DFT results

(101) surface of α-cristobalite SiO2 with a single-silanol density of 4.9 nm⁻², C atom (in C2H6ClO3Si; bonded to 3 H and O) of the adsorbed product of the step O-SiMe2Cl* + O3 → O-SiMeCl(OOOMe)* (earlier: SiMe2Cl2 binds at O-H and loses Cl as HCl), at a coverage of 0.61/nm² / r2SCAN on r2SCAN+rVV10 geometries (remark: the product may have lower forms) / net Bader charge of the carbon atom in the ground state: 0.51 e / Bader atomic charge q(C) in the core-hole final state, hole charge counted: -0.59 e / adsorbate Bader electron gain in the core-hole state (overstates charge transfer): 0.06